Q: What does RPBE + defect scattering theory give for off-center F on Ni's site in NiSi2 in Fm-3m (remark: not checked against measurements; the real crystal may never be dilute in its defects)?
A: The dρ_0/dc (c → 0) is 26.7 μΩ cm per at.%.

Q: What does LAK + defect scattering theory give for a substitutional Be impurity in cubic Ta in Im-3m, #229?
A: The dρ_0/dc (c → 0) is 5.85 μΩ cm per at.%.

Q: What does r2SCAN + defect scattering theory give for Al-site Rh in cubic RuAl in Pm-3m, #221 (remark: not checked against measurements)?
A: The dρ_0/dc (c → 0) is 7.09 μΩ cm per at.%.

Task: estimate the RPBE + defect scattering theory result for Zn on W's site in W in Im-3m (remark: spin-orbit coupling would change it).
Answer: dρ_0/dc (c → 0) 7.90 μΩ cm per at.%